Simulation summary

| compound | space group | system | functional | result |
|---|---|---|---|---|
| ZrNb2AlC2 | P63/mmc, hexagonal | - | PET-OMAD-S (machine-learned potential) | frequency of the lowest Γ-point optical mode (negative values denote imaginary frequencies) 63.05 1/cm |
| HfPdCuIn | F-43m, cubic | +3% biaxial strain in the (110) plane | SevenNet-l3i5 (machine-learned potential) | strain energy Es 13.29 meV/atom; average in-plane stress (tensile positive) 3.931 GPa |
| Ta5Fe | P4/mmm, tetragonal | +2.4% biaxial strain in the (100) plane | HSEsol | cell volume per atom 17.0 A^3/atom |
| WCu3 | Pm-3m | - | r2SCAN+SOC | density of states N(E) averaged over approximately EF ± 0.2 eV 1.209 states/eV per atom; largest atomic spin magnetic moment 0.755 μB; largest single-atom μ_orb (magnitude) 0.028 μB |